DFT results

A Zn atom (bonded to 4 O and 1 H; to 4 O without the defect; 1.71 Å from the defect) at interstitial H (charge -1; as H on metal; nearest metals Ga at 1.6 Å, Zn at 1.7 Å, Ga at 3.1 Å, Ga at 3.1 Å and Ga at 3.1 Å) in low-density amorphous structure of InGaZnO4 at 5.53 grams per cubic centimetre was studied in HSE06 on r2SCAN geometries (remark: such values missed their lab check; a learned potential made the glass; usually not the lowest form at this charge), where its electric quadrupole interaction constant C_Q(⁶⁷Zn) equals 17.8 MHz.